Calculated properties

The reaction Pb* + 2 F* + Al(CH3)3(g) → Pb vacancy + PbF(CH3)(g) + AlF(CH3)2(g) at a top Pb atom (originally bonded to 7 F) on β-PbF2 (111) surface (1.35 nm² cell) was studied in rev-vdW-DF2//r2SCAN+rVV10 (remark: r2SCAN+rVV10 missed its lab check on which materials etch; the vacancy's form may be peculiar to r2SCAN+rVV10), where its net reaction energy per atom removed equals 2.79 eV.
An O atom (bonded to 1 In and 2 Ga; 3.07 Å from the defect) at interstitial H (charge -1; as a hydroxyl; nearest metals Zn at 2.6 Å, Ga at 2.6 Å, Ga at 2.7 Å, In at 3.3 Å and In at 3.3 Å) in amorphous 1:3:2 indium-gallium-zinc oxide was studied in HSE06 on r2SCAN geometries (remark: such values missed their lab check; a learned potential made the glass; metals trap two of the electrons, and in HSE06 such forms are almost never as stable as charge +1; the sign means little, as η is near 1), where its ¹⁷O quadrupolar coupling constant C_Q equals 2.74 MHz.
cation-anion co-doped HfO2 (Ta on 6.25% of metal sites, N on 3.12% of anion sites) in the antipolar orthorhombic Pbca phase (stress-free, one quasi-random Hf30Ta2O62N2 cell) was studied in r2SCAN+rVV10, where its effective coordination number around Ta equals 6.8, its mean Ta bond length equals 2.066 Å, its effective coordination number around Hf equals 6.9, its mean Hf bond length equals 2.135 Å, its effective coordination number around N equals 3.8 and its mean N bond length equals 2.103 Å.
The 11 non-hydroxyl O atoms (those within 4 Å of the defect) at interstitial H (charge -1; as a hydroxyl; nearest metals Zn at 2.4 Å, Zn at 2.4 Å, Zn at 2.5 Å, Zn at 2.5 Å and Ga at 2.6 Å) in amorphous InGaZnO4 with a low mass density of 4.75 g cm⁻³ was studied in r²SCAN (remark: not checked against measurements; a learned potential made the glass; it may ionize in a larger cell; metals trap two of the electrons, and in HSE06 such forms are almost never as stable as charge +1; without the cell's charged background, about 0.2 eV higher per unit of positive charge), where its average initial-state O 1s core-level binding energy shift relative to the same atoms in the defect-free structure equals -0.21 eV.
Within B3LYP-D4/C-PCM with no outer waters, HfCl(OH)2(H2O)4⁺ (aq) (pentagonal bipyramidal, singlet) is found to have a length of the Hf–Cl bond of 2.525 Å, a shortest Hf–O(hydroxo) bond distance of 1.986 Å, a length of the longest hafnium–hydroxide bond of 2.007 Å, a shortest Hf–Ow bond distance of 2.263 Å and a longest Hf–OH2 bond length of 2.360 Å.
Within PBEsol, the band of the Si-H stretch of SiH bonded to three Si (2 modes per cell) at the reacting site after the step N-H* + MoO2Cl2 → N-MoO2Cl* + HCl on Si(100)-(2×1):H,NH2 (one of each per dimer, NH2 at the same end of every dimer in a row) (1.2 nm² cell) (remark: the product may have lower forms) is found to have an ω_harm (intensity-weighted mean) of 2091 1/cm.
Within ωB97X-D3(BJ), gaseous TeMe(vinyl)⁺ (doublet, cation of: methyl(vinyl)tellurium) is found to have an E_ZPE of 2.154 eV.
Within r2SCAN ΔSCF on r2SCAN+rVV10 geometries, an N atom (bonded to 2 H, and to Si and Co of the surface) of intact adsorbed NH2 on adsorbate-free CoSi2(111) cut to expose an intact Si-Co-Si sandwich layer (coverage 0.91 per nm²) (remark: not checked against measurements) is found to have a shift in N 1s core ionisation energy (binding energy plus adsorbate-free surface work function) relative to nitrogen attached to 3 H in NH3 gas of -1.52 eV, an initial-state N 1s binding energy shift (vs. N bound to 3 H in gaseous NH3, work function of the adsorbate-free surface added) of 2.67 eV and a screening contribution to the N 1s binding energy shift with respect to N bound to 3 H in gaseous NH3, with the work function of the adsorbate-free surface added of -4.19 eV.
Ni(H2PO4)(H2O)5⁺ (aq) (octahedral, triplet, ligand bound by 1 phosphoryl O, protonated at phosphoryl O ×2; ligand, in any protonation state: phosphate) was studied in ωB97M-V/SMD//B3LYP-D4 with 12 explicit outer waters, where its combined IAO charge of all outer-sphere H2O molecules equals 0.40 e.
Within r2SCAN+rVV10, the reaction OH* + BuPO3H2 → O2P(OH)Bu* + H2O (BuPO3H2 = butylphosphonic acid) on amorphous Al2O3 with 7.2×10¹⁴ OH/cm² (1.11 nm² cell) (remark: not checked against measurements; one patch of a glass that a learned potential made; the path is probably at a poor site; the slab has a lower form) is found to have a ΔE, separated reactants → separated products, annealed surface of -1.19 eV.
Within ωB97M-V//ωB97X-D3(BJ), the gas-phase dissociative electron attachment e⁻ + Et2S → CH3CH2SCH2 + CH3⁻ (parent molecule: diethyl sulfide) (remark: not checked against measurements) is found to have a minimum energy thermochemically required for the reaction at 0 K of 3.40 eV.
solid-phase C18H40Cl2N2Si4 (molecular crystal, space group P21/c, 2 formula units per primitive cell) was studied in r2SCAN-D4//rev-vdW-DF2 (remark: the same calculation in rev-vdW-DF2 missed its lab check on differences between like compounds), where its vibrationless sublimation energy Δ_subE at 0 K equals 119.2 kJ mol⁻¹, its sublimation enthalpy at 298 K, estimated as the static lattice energy magnitude minus 2RT equals 114.2 kJ mol⁻¹ and its D4 contribution to ΔE_sub (static) equals 86.7 kJ mol⁻¹.